Calculated properties

At the DFT (r2SCAN) level, the cesium magnesium zinc antimonide CsMgZn3Sb3 [Pmm2, orthorhombic] (keeping the CsMgZn3As3 lattice) shows an electronic density of states near the Fermi level (within about 0.2 eV) of 0.060 states/eV per atom.

At the DFT (r2SCAN) level, NbRh2 intermetallic [Fd-3m, cubic] shows an electronic density of states near the Fermi level (within about 0.2 eV) of 1.398 states/eV per atom.

At the r2SCAN+rVV10 level, TiNi2Ga intermetallic [P4/mmm, tetragonal] shows an electronic density of states near the Fermi level (within about 0.2 eV) of 0.740 states/eV per atom and a Fermi velocity averaged over the Fermi surface of 2.942 10⁵ m/s.

According to rMS-RPBEl, Hf2ZrN [Cmmm] has an electronic density of states near the Fermi level (within about 0.2 eV) of 0.423 states/eV per atom and a Fermi velocity averaged over the Fermi surface of 4.089 10⁵ m/s.

According to DFT-PBEsol, NbVW2 [Cmmm] has an electronic density of states near the Fermi level (within about 0.2 eV) of 0.731 states/eV per atom, a Fermi velocity averaged over the Fermi surface of 5.268 10⁵ m/s, a polycrystalline shear modulus in the Voigt-Reuss-Hill approximation of 95.15 GPa, a Young's modulus (Voigt–Reuss–Hill average) of 253.8 GPa, a ħω_p (directional average) of 7.058 eV and a ⟨ρλ⟩ (orientational average) of 7.085 10⁻¹⁶ Ω m².

At the rSCAN level, ZnAg2GeTe4 [I-42m, tetragonal] shows an electronic density of states near the Fermi level (within about 0.2 eV) of 0.063 states/eV per atom.

According to hybrid DFT (HSE06), LaPt2Si [R-3m] has an electronic density of states near the Fermi level (within about 0.2 eV) of 0.344 states/eV per atom and a Fermi velocity averaged over the Fermi surface of 7.734 10⁵ m/s.

According to DFT (LDA), YFe2Ga2C [P4/mmm] (+1.5% biaxial strain in the (001) plane) has an electronic density of states near the Fermi level (within about 0.2 eV) of 0.747 states/eV per atom, a strain energy of 7.523 meV/atom and a half-trace of the in-plane stress tensor (compression negative) of 5.982 GPa.

At the hybrid DFT (HSE06) level, the magnesium scandium nitride Mg2Sc6N [Fm-3m, cubic] shows an electronic density of states near the Fermi level (within about 0.2 eV) of 0.544 states/eV per atom, a polycrystalline shear modulus in the Voigt-Reuss-Hill approximation of 49.69 GPa, a Young's modulus (Voigt–Reuss–Hill average) of 118.8 GPa, an elastic stiffness constant C11 of 107.7 GPa, an elastic stiffness constant C12 of 43.56 GPa and an elastic stiffness constant C44 of 66.67 GPa.

According to DFT (r2SCAN), HfCuSn intermetallic [F-43m, cubic] has an electronic density of states near the Fermi level (within about 0.2 eV) of 0.465 states/eV per atom, a Fermi velocity averaged over the Fermi surface of 6.022 10⁵ m/s, a ħω_p (directional average) of 4.809 eV and a ⟨ρλ⟩ (orientational average) of 12.91 10⁻¹⁶ Ω m².

At the OFR2 level, WAl5 [R32] (+3.6% uniaxial strain along [1-100]) shows an electronic density of states near the Fermi level (within about 0.2 eV) of 0.251 states/eV per atom, a strain energy of 10.27 meV/atom and a stress along the uniaxial loading direction (positive for tension) of 5.861 GPa.

At the SG4 level, SrPdP [I41md] (-1.5% uniaxial strain along [100], other dimensions held) shows an electronic density of states near the Fermi level (within about 0.2 eV) of 0.415 states/eV per atom, a strain energy of 2.002 meV/atom and a stress along the uniaxial loading direction (positive for tension) of -1.958 GPa.